Computed values

With r2SCAN meta-GGA, we obtain for an Pd atom dissolved interstitially in amorphous MoN (starting positions at the largest voids, after relaxation, mean over sites) (remark: this method missed its lab check; a learned potential made the glass; some hops end in hardly any well; the glass settled further at some sites; single hops understate the barrier to diffusion) an E_m of the easiest single hop of 1.26 eV.
With PBE0-D3(BJ)//ωB97X-D3(BJ), we obtain for the gas-phase ligand exchange MoH2(EtCp)2 + SiH2Cl2 → MoH(EtCp)2Cl + SiH3Cl (remark: not checked against measurements) a reaction enthalpy ΔH_r (298 K) of 29.1 kJ mol⁻¹.
Calculations on a nearest-neighbor N_As–Cu_Ga pair in zinc-blende gallium arsenide (F-43m) (charge -2, atom: N with 3 Ga at 1.99 Å and 1 Cu at 2.10 Å, part of the defect) with r2SCAN meta-GGA yield a QTAIM atomic charge of N in the ground state of -1.34 e.
Calculations on the band of the antisymmetric stretch of H bonded to Mo and Si (mixed with the symmetric stretch of H bonded to Mo and Si; 2 modes per cell) at the reacting site after the step SiH3(NiPr2) → SiH3* + NiPr2* on bare Mo(110) (1.1 nm² cell) with r2SCAN+rVV10 (remark: not checked against measurements; the product may have lower forms) yield an infrared band strength per cell for out-of-plane polarisation of 0.9 km/mol.
Calculations on a near-interfacial O_i defect in the a-HfO2/single-layer MoS2 heterostructure (0.1 Å into the monolayer MoS2 from interface 2, bonded to 3 Hf at charge +2, bonded to 3 Hf at charge -2, Fermi level at the VBM of monolayer MoS2, against O2 molecules) with HSE06+D3(BJ) (remark: one site in one model; includes a wider rearrangement of the stack; the defect moves or rebonds away from this site; not checked against measurements) yield a formation energy for a defect charge of +1 of -0.86 eV and a formation energy for a defect charge of 0 of -0.76 eV.
Calculations on the reaction Si-O + HBr → Si-Br + H-O of one molecule with one Si-O bond in SiCO glass without hydrogen (carbon content 9 at.%, represented by Si42C10O64) (for the bond with the lowest-lying transition state identified) with PBE0-D3(BJ) on r2SCAN+rVV10 geometries (remark: barely checked against measurements; the glass is a bond-switching model; probably about 0.2 eV too low, to judge by coupled cluster on molecules) yield an activation energy relative to the molecule's lowest-energy state next to the bond of 0.52 eV.
With CCSD(T)//ωB97X-D3(BJ), we obtain for the gas-phase formation of MoH(O)Cl3 and GeH3Cl from MoOCl4 and GeH4 via ligand exchange (remark: not checked against measurements; its basis overbinds saddles with such heavy atoms, so the barrier is probably too low) an activation enthalpy at 298 K relative to the separated reactants on the singlet surface of 83.4 kJ mol⁻¹.
With r2SCAN+rVV10, we obtain for the reaction Al(CH3COO)* + F* + CH3COOH(g) → Al(CH3COO)2* + HF(g) at a top Al atom (originally bonded to 5 F) on (01-12) surface of α-AlF3 at its pentacoordinate site (1.92 nm² surface cell) (remark: not checked against measurements; a state may be metastable) a reaction energy of the ligand uptake step of 0.07 eV.
With r2SCAN+rVV10 on r2SCAN geometries, we obtain for an extra Cr atom in amorphous InGaZnO4 (charge +4, Fermi level at mid-gap, mean over cells' lowest sites) (remark: not checked against measurements; a learned potential made the glass) a solution energy relative to bulk Cr of -3.92 eV and a solution energy relative to a free chromium atom of -7.67 eV.
With PBEsol on HSE06 geometries, we obtain for a nearest-neighbor K_i–Zr_Si pair in α-quartz silica (charge 0, spin 1/2, about C1 symmetry, nucleus: O with 2 Si at 1.62 Å, 3.31 Å from the atom with the most spin) (remark: this charge is never the stable one) a Fermi contact hyperfine coupling a_iso of ¹⁷O of -26.0 MHz, an anisotropic part b of the ¹⁷O hyperfine interaction (A∥ = a_iso + 2b) of -0.58 MHz, a ¹⁷O quadrupole coupling constant of -5.05 MHz and an integrated spin magnetization in the atom's Voronoi volume of 0.019 electrons.
Calculations on the Sb_Bi defect in rhombohedral bismuth selenide (R-3m) with DD-RSH-CAM (remark: this method missed its lab check) yield an only stable charge state of 0.00 e.
With RPBE//rev-vdW-DF2, we obtain for the elementary step HCOOH* → HCOO* + H* on PF3-covered Ir(111) with 2.9 preadsorbed PF3 per nm² (surface cell area 1.03 nm²) a barrier height from the adsorbed reactant to the transition state of 0.48 eV, a reverse reaction barrier with respect to separately adsorbed products of 0.80 eV and a difference in gas-referenced transition-state energy between the covered and clean surfaces (covered − clean) of 0.13 eV.
With r2SCAN+rVV10 with HSE06 band edges, we obtain for interstitial Pt in 3R-MoS2 (R3m) (in the growth that favours it most, with chemical potentials relative to the elements of -0.09 eV for Pt) (remark: a lower state may be missing; not checked against measurements) a defect formation energy of the 0 charge state for E_F at the valence band edge of 1.98 eV and a midgap formation energy of 1.98 eV.
With CCSD(T)//ωB97X-D3(BJ), we obtain for the gas-phase dissociation SeCl(NEt2) → Se(NEt2) + Cl (remark: not checked against measurements) an energy required to break the bond at T = 0 K of 2.52 eV.
With r2SCAN-D4/SMD//B3LYP-D4, we obtain for H3PO4-induced splitting of Si(OSiH3)(OH)2-OSiH3 (SiO2 model cluster) at its Si–O bond under aqueous conditions (no extra explicit H2O, [etchant] = 1 M, associative mechanism) (remark: this method missed its lab check; in ωB97M-V/SMD it lies below a neighboring minimum, so is no barrier from that side) a G(TS2) − G(separated reactants) for the Si–O bond-breaking step at 25 °C of 61.3 kJ mol⁻¹.
With LAK on r2SCAN geometries, we obtain for an H atom (of a hydroxyl; nearest O at 0.976 and 1.94 Å; its O has Zn at 2.06 Å (which has 4 O), Zn at 2.14 Å (5 O), Zn at 2.15 Å (4 O)) at interstitial H (charge -1; as a hydroxyl; nearest metals Zn at 2.4 Å, Zn at 2.5 Å, Zn at 2.7 Å, Zn at 2.8 Å and In at 2.8 Å) in non-crystalline In-Zn oxide of metal composition In:Zn = 1:5 (remark: such values missed their lab check, which had only other elements; a learned potential made the glass; it may ionize in a larger cell; metals trap two of the electrons, and in HSE06 such forms are almost never as stable as charge +1; includes a lasting rearrangement of the glass) a ²H quadrupolar coupling constant (C_Q) of 0.258 MHz and an asymmetry parameter η of the electric field gradient tensor of 0.03.
With ωB97M-V//ωB97X-D3(BJ), we obtain for the gas-phase dissociation CrCp(OH)⁺ → Cr(OH) + Cp⁺ (remark: not checked against measurements; unsure, as CCSD(T) disagrees) a dissociation energy at 0 K of 5.06 eV.
With r2SCAN-D4//ωB97X-D3(BJ), we obtain for the gas-phase dissociative ionization e⁻ + CoCp(CO)(OH2) → CoCp(OH2)⁺ + CO + 2 e⁻ (remark: not checked against measurements; a ground state's spin is unsure) a thermodynamic energy threshold E_thr at 0 K of 7.86 eV.
With CCSD(T) with measured sublimation enthalpies, we obtain for the net reaction PtF6(gas) + 3 SiH(CH3)3(gas) → Pt(solid) + 3 SiF(CH3)3(gas) + 3 HF(gas) an enthalpy of reaction at 298 K of -15.89 eV.
With DFT (PBEsol), we obtain for the solute element Au at the (111)-oriented free surface of copper (Fm-3m) (non-reconstructed (557) slab, (100)-type close-packed steps, terraces 12.4 Å across, Au_ad in a terrace fcc site, line density 1/(7.6 Å) parallel to the step) (remark: converged only to about 0.04 eV) a change in work function (Φ − Φ_clean) of -0.12 eV.
Calculations on the AbC AcB structure of the antiparallel (AP) bilayer with MgBr2 above ZrSe2 (sites labeled bottom to top, uppercase for anions and lowercase for cations, strained to the same lattice parameter) with DFT-LDA (remark: not checked against measurements) yield an interlayer separation measured between the facing planes of atoms of 3.030 angstrom, a potential step (top vacuum minus bottom vacuum) of 185.9 mV, a wavenumber of the rigid-layer shear mode of 16.6 cm-1 and an interlayer breathing mode of rigid layers of 33.4 cm-1.
With transition-state theory on HSE06-D3(BJ)//r2SCAN+rVV10, we obtain for the reaction SiH2Cl* → SiHCl* + H* (decomposition of an adsorbed fragment; the group's H moves to a surface Si atom that is three or more bonds from its site, and its Si atom bonds to a surface Si atom that is two bonds from its site) at the two atoms of one dimer (Si-SiH2Cl and Si-Cl) on otherwise clean Si(001)-2×1, strained by −1.5% in its plane (2.29 nm² cell) (remark: r2SCAN+rVV10 missed its lab check on barriers; a bare dimer is flat rather than buckled in some state; a spin crossing wasn't calculated; the reference surface relaxed to a lower form) a log10 of k in 1/s for the activated step at a temperature of 400 °C of 5.2, a log10 of k in 1/s for the activated step at a temperature of 600 °C of 6.9, a log10 of k in 1/s for the activated step at a temperature of 800 °C of 8.0 and a log10 of k in 1/s for the activated step at a temperature of 1000 °C of 8.8.
With r2SCAN ΔSCF, we obtain for an added N atom (bonded to 3 Mo at 2.08 to 2.26 Å and 2 Hf at 2.20 to 2.24 Å; 1.4 Å outside the electrode's outer plane) at N on O's site (1.4 Å outside the electrode's outer plane) in a stack of m-HfO2(010) between Mo(110) electrodes (remark: atoms' shifts narrowly missed their lab check; one small model of the interface; the oxide's binding energies are probably too high) a N 1s CEBE (zero at E_F, scale calibrated to one measured line) of 396.89 eV.
With r2SCAN meta-GGA, we obtain for a nearest-neighbor Ta_Zr–Mg_Zr pair in baddeleyite (zirconia) (charge state -1) a mean Bader charge per atom for 2 O atoms lying 3.1 Å from the defect center of -1.29 e, a q_Bader(Zr) for one atom 3.1 Å from the defect center of 2.65 e, a mean Bader charge per atom for 2 O atoms lying 3.2 Å from the defect center of -1.33 e, a q_Bader(O) for one atom 3.8 Å from the defect center of -1.33 e, a q_Bader(O) for one atom 3.9 Å from the defect center of -1.36 e and a q_Bader(Zr) for one atom 4.3 Å from the defect center of 2.65 e.